At the PET-OMAD-S+D3(BJ) (machine-learned potential) level, Cl1 In2 P1 (space group R3m, #160) (remark: without LO-TO splitting) shows a highest-frequency Γ mode without LO–TO splitting of 337 1/cm. According to SevenNet-l3i5 (machine-learned potential), Mn6ZnGeC2 (space group P4/mmm) (+1% uniaxial strain along [001]) has a strain energy of 0.784 meV/atom and a σ (uniaxial, tension positive) of 2.103 GPa. According to DFT (PBEsol), ScIn3O6 (space group P-3m1) has a lattice parameter a of 3.494 Å, a c-axis length of 12.33 Å, a theoretical density of 6.181 g/cm^3 and a ⟨dNN⟩ of 2.111 Å. In the lab, unstrained SnO (P4/nmm) shows a smallest direct gap of 2.5 eV. According to PBEsol+D3(BJ), alpha-SnO ((001) plane strained biaxially by +1.2%) (remark: doubtful: the gap is so narrow that the bands may be crossed or inverted) has a calculated lowest direct band-gap energy E_dir of 1.820 eV. According to DFT (PBE), MgSc2C2 (space group P-6m2) (-0.5% biaxial strain in the (0001) plane) (remark: doubtful: the gap is so narrow that the bands may be crossed or inverted) has a calculated lowest direct band-gap energy E_dir of 0.114 eV. At the r2SCAN meta-GGA level, Mg1 O6 V2 Y1 (space group P2_1, #4) shows a maximum local spin moment of 1.720 Bohr magnetons. According to DFT (PBEsol), Ge1 Zr1 (space group Fm-3m, #225) has a C44 of 25.66 GPa. According to HSE06 hybrid DFT, CdZn2P2 (space group P-42m) has a calculated bandgap energy of 0.00 eV. According to DFT-LDA, Ca4 Cd1 Li2 Zn1 (space group R-3m, #166) has a calculated bandgap energy of 0.00 eV. According to PBE+U, Eu3Ni7B2 (space group P-6m2) has a ΔHf of -0.17 eV atom⁻¹. At the PBE0 level, CoNiF4 (space group Cmmm) shows a magnetization M of 0.17 Bohr magnetons per atom. According to DFT (PBE), Pb4CdS4Se (space group Cm) has an atomic volume of 26.7 A^3/atom.